low-cristobalite SiO2(101) (single-silanol coverage: 4.9 nm⁻²), band of the bend of CH bonded to two C and Hf (mixed with the Si-O stretch of OH bonded to Si; the 4th highest in wavenumber of 5 such; 5 modes per cell) at the reacting site after the step O-Hf(C5H5)2Cl* + H2O → O-Hf(C5H5)2(OH)* + HCl (earlier: HfCp2Cl2 binds at O-H and loses Cl as HCl), A_cell = 1.6 nm² by r2SCAN+rVV10 (remark: not checked against measurements; the product may have lower forms) => infrared intensity (per cell, field normal to the surface) 32 km/mol
bare MgO(100) surface with no adsorbates, band of the antisymmetric deformation of CH3 bonded to Mg and Si (mixed with the antisymmetric deformation of CH3 bonded to N; antisymmetric deformation of CH3 bonded to Si; 3 modes per cell) at the reacting site after the step SiMe3(NMe2) → SiMe3* + NMe2*, A_cell = 1.4 nm² by r2SCAN+rVV10 (remark: not checked against measurements; the product may have lower forms) => infrared intensity (per cell, field normal to the surface) 3.0 km/mol
adsorbate-free Rh(111), band of the antisymmetric deformation of CH3 bonded to two Rh (the lower in wavenumber of 2 such; one mode per cell) at the reacting site after the step OMe* → O* + CH3* (earlier: OMe is adsorbed alone), A_cell = 1.0 nm² by r2SCAN+rVV10 (remark: not checked against measurements; the product may have lower forms) => infrared intensity (per cell, field normal to the surface) 0.1 km/mol
hydroxylated monoclinic HfO2(-111), with 2.3 terminal OH and 2.3 bridging OH per nm², band of the torsion of OH bonded to Hf (mixed with the Hf-O stretch of OH bonded to Hf; motion of the slab's own bonds; 2 modes per cell) at the reacting site before the step O-H* + MoF6 → O-MoF5* + HF, 1.3 nm² cell by rev-vdW-DF2 (remark: not checked against measurements; other bonds also changed, which the equation doesn't show; less sure, as it couples to atoms that were held) => infrared intensity (per cell, field normal to the surface) 38 km/mol
clean (2 × 1) Si(001) surface, band of the umbrella of CH3 bonded to Si (one mode per cell) at the reacting site after the step SiH3CH3(g) → SiH2CH3* + H* (at the two atoms of one dimer (bare Si and bare Si)), A_cell = 2.4 nm² by PBEsol (remark: not checked against measurements; the product may have lower forms) => infrared intensity (per cell, field normal to the surface) 1.8 km/mol
α-Al2O3(0001) (hydroxylated, bridging OH: 15.3 nm⁻²), band of the O-H stretch of OH bonded to two Al (the lower in wavenumber of 2 such; one mode per cell) at the reacting site before the step Ru(chd)(CO)3 → Ru(chd)(CO)2* + CO (chd = 1,3-cyclohexadiene), A_cell = 1.4 nm² by r2SCAN+rVV10 (remark: not checked against measurements) => infrared intensity (per cell, field normal to the surface) 7.2 km/mol
adsorbate-free W(110), band of the symmetric W-O stretch of O bonded to Mo and three W (one mode per cell) at the reacting site after the step MoO2Cl* → MoO2* + Cl* (earlier: MoO2Cl2 dissociates at its bond to Cl), A_cell = 1.1 nm² by rev-vdW-DF2 (remark: not checked against measurements; other bonds also changed, which the equation doesn't show; the product may have lower forms) => infrared intensity (per cell, field normal to the surface) 1.1 km/mol
otherwise H-saturated Ge(001)-2×1 with one Si surface layer, band of the Si-H stretch of SiH2 bonded to two Ge (the higher in wavenumber of 2 such; one mode per cell) at the reacting site before the step Cl* + H* → HCl(g) (with both atoms from the first of two neighbouring top atoms that aren't dimerised (SiH-Cl and SiH-H); each site atom also has an outer H), A_cell = 2.6 nm² by r2SCAN+rVV10 (remark: not checked against measurements) => infrared intensity (per cell, field normal to the surface) 6.1 km/mol
adsorbate-free Ru(0001), band of the symmetric Ru-C stretch of CH3 bonded to three Ru (one mode per cell) at the reacting site after the step InMe3 → InMe2* + Me*, A_cell = 1.0 nm² by rev-vdW-DF2 (remark: not checked against measurements; the product may have lower forms) => infrared intensity (per cell, field normal to the surface) 0.1 km/mol
bare Ir(111), band of the C-H stretch of CH bonded to two C and Ir (2 modes per cell) at the reacting site after the step Pt(MeCp)Me3 → Pt(MeCp)Me2* + Me*, 1.0 nm² cell by rev-vdW-DF2 (remark: not checked against measurements; other bonds also changed, which the equation doesn't show; the product may have lower forms) => infrared intensity (per cell, field normal to the surface) 0.2 km/mol
amorphous InGaZnO4 surface model (OH coverage = 6.9 nm⁻²), band of the Ga-O stretch of OH bonded to Ga (the lower in wavenumber of 2 such; one mode per cell) at the reacting site before the step O-ZrCl3* + H2O → O-ZrCl2(OH)* + HCl (earlier: ZrCl4 binds at O-H and loses Cl as HCl), A_cell = 1.2 nm² by r2SCAN+rVV10 (remark: not checked against measurements; one small patch, and a learned potential made the glass; other bonds also changed, which the equation doesn't show) => infrared intensity (per cell, field normal to the surface) 13 km/mol
otherwise clean Si0.75Ge0.25(001)-2×1, band of the Si-Cl stretch of Cl bonded to Si (one mode per cell) at the reacting site before the step Cl* + H* → HCl(g) (at neighbouring atoms of two dimers in one row (Si-Cl and Si-H)), A_cell = 2.4 nm² by r2SCAN+rVV10 (remark: not checked against measurements) => infrared intensity (per cell, field normal to the surface) 26 km/mol
GaN(10-10) surface with each top-layer Ga capped by one NH2 and each top-layer N by one H, band of the antisymmetric Ga-N stretch of NH bonded to three Ga (mixed with the Ga-N stretch of NH2 bonded to Ga; 11 modes per cell), A_cell = 1.0 nm² by r2SCAN+rVV10 (remark: not checked against measurements; less sure, as it couples to atoms that were held) => infrared intensity (per cell, field normal to the surface) 3.4 km/mol
β-Si3N4(0001) with NH2 and NH coverages of 6.0 and 6.0 nm⁻², band of the Si-N stretch of NH2 bonded to Si (mixed with the motion of the slab's own bonds; the higher in wavenumber of 2 such; 2 modes per cell) at the reacting site before the step N-H* + N-Hf(NH2)3* → (N)2Hf(NH2)2* + NH3 (earlier: HfCl4 binds at N-H and loses Cl as HCl, then NH3 replaces the grafted group's Cl with NH2, releasing HCl (three times)), A_cell = 1.5 nm² by PBEsol (remark: not checked against measurements; less sure, as it couples to atoms that were held; rough, from few k-points) => infrared intensity (per cell, summed over both in-plane directions) 260 km/mol
AlN(10-10), with one NH2 on each top Al and one H on each top N, band of the antisymmetric Al-N stretch of NH bonded to three Al (one mode per cell) at the reacting site after the step N-H* + HfCl4 → N-HfCl3* + HCl, 0.9 nm² cell by r2SCAN+rVV10 (remark: not checked against measurements; noisy force constants; the product may have lower forms; less sure, as it couples to atoms that were held) => infrared intensity (per cell, field normal to the surface) 0.0 km/mol
adsorbate-free Mo(110), band of the rock of NH2 bonded to Mo and N (mixed with the twist of NH2 bonded to Mo and N; bend of NH bonded to two Mo and N; one mode per cell) at the reacting site after the step N2H4 → NHNH2* + H* (N2H4 dissociates at a bond to H), A_cell = 1.1 nm² by PBEsol (remark: not checked against measurements; the product may have lower forms) => infrared intensity (per cell, field normal to the surface) 0.0 km/mol